crystal, system, method, remark, result
amorphous Ga-Zn-O with Ga:Zn = 5:1, "Ga atom (neighbours O at 1.80, 1.86 and 1.91 Å; H at 1.66 Å; nearest metal Ga at 2.95 Å; 1.6 Å from the defect) at an O vacancy holding one H (charge +1; as H on metal; the missing O was bonded to 3 Ga; nearest metals Ga at 1.6 Å, Ga at 1.9 Å, Ga at 3.0 Å, Ga at 3.2 Å and Ga at 3.6 Å)", HSE06 on r²SCAN geometries, such values missed their lab check; a learned potential made the glass; includes a lasting rearrangement of the glass, ⁷¹Ga quadrupolar coupling constant C_Q -28.1 MHz; asymmetry ηQ of the quadrupole coupling tensor 0.47
glassy Ga2O3, "Ga atom (bonded to 5 O; 3.28 Å from the defect) at an O vacancy holding two H (charge 0; as two H on metals; the missing O was bonded to 3 Ga; nearest metals Ga at 1.9 Å, Ga at 2.2 Å, Ga at 2.6 Å, Ga at 2.7 Å and Ga at 2.9 Å)", HSE06 on r²SCAN geometries, "such values missed their lab check; a learned potential made the glass; the sign means little, as η is near 1", ⁷¹Ga quadrupolar coupling constant C_Q -12.3 MHz
amorphous In-Ga-O with In:Ga = 1:5, "Ga atom (bonded to 5 O; 2.98 Å from the defect) at an O vacancy (charge +2; the missing O was bonded to 3 Ga; nearest metals Ga at 2.0 Å, Ga at 2.0 Å, Ga at 2.3 Å, Ga at 2.8 Å and Ga at 3.0 Å)", LAK on r²SCAN geometries, such values missed their lab check; a learned potential made the glass, ⁷¹Ga quadrupolar coupling constant C_Q -13.3 MHz
amorphous Ga-Zn oxide (Ga:Zn = 2:1), "Ga atom (bonded to 4 O; 2.44 Å from the defect) at an O vacancy holding two H (charge +2; as one H on metal and a hydroxyl; the missing O was bonded to 2 Ga and 1 Zn; nearest metals Ga at 1.8 Å, Ga at 1.9 Å, Zn at 3.2 Å, Ga at 3.4 Å and Ga at 3.5 Å)", LAK on r²SCAN geometries, such values missed their lab check; a learned potential made the glass, ⁷¹Ga quadrupolar coupling constant C_Q 14.1 MHz
amorphous In-Ga-O with In:Ga = 1:2, "Ga atom (bonded to 4 O; 2.87 Å from the defect) at an O vacancy holding one H (charge -1; as H on metal; the missing O was bonded to 3 Ga; nearest metals Ga at 1.6 Å, In at 2.2 Å, Ga at 2.3 Å, Ga at 2.9 Å and Ga at 3.4 Å)", LAK on r²SCAN geometries, "such values missed their lab check; a learned potential made the glass; metals trap two of the electrons, and in HSE06 such forms are almost never as stable as charge +1; the sign means little, as η is near 1", ⁷¹Ga quadrupolar coupling constant C_Q -14.8 MHz
amorphous In-Ga-Zn-O (In:Ga:Zn = 1:4:1), "Ga atom (bonded to 5 O; 3.52 Å from the defect) at an O vacancy (charge +2; the missing O was bonded to 1 In, 2 Ga and 1 Zn; nearest metals Ga at 1.9 Å, Zn at 2.2 Å, In at 2.3 Å, Ga at 2.4 Å and Ga at 3.5 Å)", r2SCAN meta-GGA, such values missed their lab check; a learned potential made the glass; includes a lasting rearrangement of the glass, ⁷¹Ga quadrupolar coupling constant C_Q 24.4 MHz; asymmetry ηQ of the quadrupole coupling tensor 0.49